Simulation summary

rearranged form of fluorinated α-Al2O3(1-102), with terminal F and bridging F, after replacing 0.8 O per nm² by 2 F each, reaction O(surface) + F2(g) → 2 F(surface) + 1/2 O2(g), A = 1.22 nm² per surface cell by rev-vdW-DF2//r2SCAN+rVV10 (remark: not checked against measurements; a rebuilt layer, which a real surface needn't reach) → mean ΔE_rxn from zero up to this coverage -4.57 eV
tetragonal P4mm PbTiO₃ (001) grown on a SrO-terminated SrRuO₃(001) bottom electrode and capped with an Au(001) top electrode, in short circuit, 17 cation planes thick, ending in TiO2, cubic perovskite SrRuO3 and fcc Au strained to fit the film, abrupt single-domain model, polarized away from the top interface, reached by spontaneous reversal from the opposite polarity, planes counted from the interface that the polarization points away from by r2SCAN+rVV10 (remark: not checked against measurements; the top electrode is strained by up to 5.7%) → Bader charge averaged over the cations in cation plane 13 2.32 e, Bader charge averaged over the cations in cation plane 14 1.43 e, Bader charge averaged over the cations in cation plane 15 2.31 e, Bader charge averaged over the cations in cation plane 16 1.43 e, Bader charge averaged over the cations in cation plane 17 2.28 e
HfSiO4 [I41/amd], Ba on Hf's site by DD-RSH-CAM (remark: this charge state isn't settled) → minimum Ba–O interatomic distance in charge state +2 2.43 Å, off-centre displacement of the Ba atom at charge +2 0.42 Å, minimum Ba–O interatomic distance in charge state 0 2.37 Å, off-centre displacement of the Ba atom at charge 0 0.07 Å, minimum Ba–O interatomic distance in charge state -1 2.38 Å, off-centre displacement of the Ba atom at charge -1 0.06 Å
free-standing fluorite-type CeO₂ (Fm-3m) nanosheet with (111) faces and 6 cation layers, unpassivated slab, 1×2 in-plane supercell, 2 Y in place of Ce and 1 missing O per 102 Å², dopants in the second cation plane by PBEsol on r2SCAN+rVV10 geometries (remark: not checked against measurements) → solution energy (taking up bixbyite Y2O3 and giving off fluorite CeO2) 0.243 eV per Y, change in vacuum-level offset upon doping (face nearer the dopants minus far face) -0.38 eV
wet-etch step in which aqueous F⁻ breaks the Si-O bond of the SiO₂ cluster model Si(OSiH₃)F₂-OSiH₃, 1 M etchant, 4 more waters treated explicitly, associative channel, distinct from the lowest-lying path found by r2SCAN-D4/SMD//B3LYP-D4 (remark: this method missed its lab check) → activation free energy at 25 °C (largest rise from the reactants or any earlier minimum) 41.5 kJ mol⁻¹
In-Ga-Zn oxide (amorphous, 1:3:6 metal atomic ratio), Zn atom (bonded to 4 O and 1 H; to 4 O without the defect; 1.72 Å from the defect) at interstitial H (charge -1; as H on metal; nearest metals Zn at 1.7 Å, Zn at 1.7 Å, Zn at 3.1 Å, Zn at 3.1 Å and Zn at 3.3 Å) by r2SCAN (remark: such values missed their lab check; a learned potential made the glass; usually not the lowest form at this charge) → ⁶⁷Zn quadrupole coupling constant (C_Q) 12.3 MHz, asymmetry ηQ of the quadrupole coupling tensor 0.70
SiH₃CH₃ on the Co/Si-terminated (100) surface of CoSi at an initial CH₂CHCH₂ coverage of 3.4 nm⁻², lateral cell area: 1.17 nm² by optB88-vdW//rev-vdW-DF2 (remark: the same calculation in rev-vdW-DF2 missed its lab check on clean surfaces; the layer rearranges into a higher form than its reference, and a lower one may exist) → adsorption energy (negative values indicate binding) -0.66 eV
Si(100)-(2×1) passivated with one Cl per dimer atom (two per dimer), etch step Cl(g) → Cl (on its neighbour Si), with the surface's Si-Si parted (the first reaction of Cl• near the C-Si back bond of (*Si)2CCl2; once the site has reacted with 1 Cl2; C in place of the reacting Si atom), A = 1.18 nm² per surface cell by r2SCAN+rVV10 (remark: not checked against measurements; includes the strain of a crowded layer; without the halogen atom's spin-orbit coupling) → adsorption energy of the unreacted molecule (negative = exothermic) -0.35 eV